First-principles data

Q: What does DFT-LDA give for the point defect v_Se⁰ in a sheet of Zr₂TiSe₆ (supercell size: 36 atoms)?
A: The computed widest gap near the Fermi level is 0.494 eV and the computed gap between filled and empty levels is 0.000 eV.

Task: estimate the vdW-DF2 result for a (001)-oriented surface of Sr₂NF (strontium nitride fluoride) [Fd3̄m, no. 227] (d_slab = 10.6 Å) (remark: doubtful: it includes the strain energy of another functional's geometry).
Answer: surface energy 0.53 J/m2

Q: What does DFT (r2SCAN) give for Ba2CoPtO6 [I4/mmm] (remark: not the ground state; doubtful: the run may have ended in a false, metastable or unconverged electronic or spin state)?
A: The density of states within about 0.4 eV of the Fermi level is 0.445 states/eV per atom, the spin polarisation near the Fermi level is -84.04 % and the largest spin moment on one atom is 2.917 μB.

Q: What does DFT (r2SCAN) give for the point defect Asᵢ⁰ in TlMnAsI₆ [P312, no. 149] (supercell size: 27 atoms)?
A: The largest shift of a host atom is 1.706 Å.

Task: estimate the DFT (r2SCAN) result for a (001)-oriented surface of GdNbO₄ (gadolinium orthoniobate) [I4₁/a, no. 88] (d_slab = 5.5 Å).
Answer: largest spin moment on one atom 6.752 μB

Q: What does DFT (PBEsol) give for a MgPd₃P(010) slab [P2₁/m, no. 11] (d_slab = 3.9 Å)?
A: The surface energy is 1.11 J/m2.

Task: estimate the OFR2 result for the point defect Co_Ag in AgC₄N₃ (silver(I) tricyanomethanide) [Cm, no. 8] (1 out of 4).
Answer: net spin moment of the cell 2 μB and largest spin moment on one atom 1.831 μB

Q: What does mBEEF give for a (001)-oriented surface of RbI₃ (rubidium triiodide) [Pnma, no. 62] (d_slab = 14.7 Å)?
A: The ionization energy is 6.64 eV.

Q: What does r²SCAN+rVV10 give for the point defect v_Se⁰ (next to 2 Hf and 1 Sn) in a sheet of HfSn₂S₂Se₄ (supercell size: 27 atoms)?
A: The ionization energy is 6.03 eV.

Task: estimate the hybrid DFT (HSE06) result for a Hf₂NbMoC₄(112̄0) slab [R3m, no. 160] (d_slab = 4.8 Å).
Answer: work function 3.85 eV

Q: What does SOGGA11 give for the point defect Sb_Co in ε-cobalt monosilicide (1 out of 16)?
A: The substitution energy is 5.69 eV.

Q: What does DFT (r2SCAN) give for the point defect Cr_Hf in cubic trihafnium tetranitride (1 out of 12) (remark: doubtful)?
A: The substitution energy is 4.36 eV.

Q: What does DFT (r2SCAN) give for an Ag₂HgSiS₃Te(010) slab [Cm, no. 8] (d_slab = 7.9 Å)?
A: The electron affinity is 4.19 eV.

Q: What does hybrid DFT (HSE06) give for high-temperature tetragonal niobyl phosphate?
A: The computed widest gap near the Fermi level is 4.887 eV and the computed gap between filled and empty levels is 4.887 eV.

Q: What does DFT (PBEsol) give for the point defect Ge_Si in LaRh₆Si₃Sb [P6̄m2, no. 187] (1 out of 9)?
A: The substitution energy is 0.48 eV.

Q: What does PBEsol+DMFT give for CrN (chromium(III) nitride) [I4/m, no. 87]?
A: The largest lasting moment of a d shell in the paramagnet is 0.349 μB and the largest instantaneous moment of a d shell is 1.937 μB.